Computed values

Task: estimate the ωB97X-D3(BJ) result for gaseous TiCl3(Me-amd)⁻ (doublet, anion of: trichloro(N,N'-dimethylacetamidinato)titanium).
Answer: Ti Hirshfeld charge 0.30 e, least positive Hirshfeld charge at a single Cl center -0.38 e, highest net charge on an individual chlorine atom from Hirshfeld population analysis -0.33 e, Hirshfeld partial charge on N,N'-dimethylacetamidinate -0.25 e, Hirshfeld spin on Ti 0.90 and lowest Hirshfeld spin population (Nα − Nβ) on one Cl atom 0.00

Task: estimate the ωB97X-D3(BJ) result for gaseous TiH(iPr)3 (name: hydridotriisopropyltitanium).
Answer: Ti Hirshfeld charge 0.44 e, partial charge (Hirshfeld) of the lone H on central Ti -0.19 e, least positive Hirshfeld charge on one isopropyl ligand -0.09 e and most positive Hirshfeld charge on one isopropyl ligand -0.07 e